## Pd2AgZn (P4/mmm), Ga substituting for Zn, 12.5% Ga
r2SCAN results
a-axis length: 2.954 Å
c lattice constant: 6.875 Å
⟨dNN⟩ (dopant site, 8-fold coordination): 2.570 Å
volume change per atom: 0.136 %

## SnInCu, slab cut parallel to the (101) plane, about 11 Å thick ({111} on the underlying cubic axes), with Bi for the outermost In
HSE06 results
calculated energy gap: 0.0 eV

## Ti2Zr2As4Te3Se (No. 5)
N12 results
remark: doubtful: it includes the strain energy of another functional's geometry
formation energy: -0.8 eV per atom

## SrSbO2Cl (No. 63), neutral V(Sb), 30-atom cell, from the pure elements
r2SCAN results
remark: doubtful
E_f: 6.0 eV

## Al2MnGe, slab cut parallel to the (001) plane, about 8 Å thick (on the ordered crystal's own axes)
LDA results
net magnetization: 0.0 Bohr magnetons per atom

## TiZrHf2O8 (No. 12), neutral Zr(Hf), 36-atom cell, from the pure elements
MACE-MPA-0+D3(BJ) (machine-learned potential) results
E_f: 0.7 eV

## Cu2RhBa (No. 160)
HSEsol+SOC results
calculated energy gap: 0.0 eV

## Pd2Ag5 (C2/c)
PBEsol results
formation energy: 0.0 eV per atom

## MnNb8 (No. 139)
PET-OMat-S (machine-learned potential) results
volume: 17 Å³/atom

## Nb2Mg3CaN6 (No. 1)
DD-r²SCANH results
calculated energy gap: 2.6 eV

## AuPt3Zr2Hf2 (No. 107)
r2SCAN results
electronic DOS in a window of about ±0.4 eV centered on the Fermi energy: 0.801 states/eV per atom
polycrystalline shear modulus in the Voigt-Reuss-Hill approximation: 56.41 GPa
isotropic Young's modulus in the Voigt–Reuss–Hill (VRH) scheme: 148.5 GPa
mixing energy relative to HfZrAu2 and HfZrPt2 in the P4mm structure: 17.52 meV/atom
Hill-averaged Poisson ratio: 0.316
isotropic aggregate VP: 3.815 km s⁻¹

## ZnIr3 (No. 44)
PET-OMat-S (machine-learned potential) results
incompressibility: 271 GPa

## Mg4PdAu2 (R-3m)
SOGGA results
formation energy: -0.5 eV per atom

## Au5Sn (R32), Fe substituting for Au (next to 9 Au and 3 Sn), 1 in 20
AM05 results
remark: doubtful: it includes the strain energy of another functional's geometry
substitution energy E_sub: 0.9 eV

## Zn3Cu2Ni (No. 164), (10-10) face, 7.1 Å film
PBEsol results
γ_surf: 1.6 J m⁻²

## Cs4Ag2PBi (No. 38), neutral V(Bi), 32-atom cell, from the pure elements
LDA results
remark: doubtful: it includes the strain energy of another functional's geometry
E_f: 3.0 eV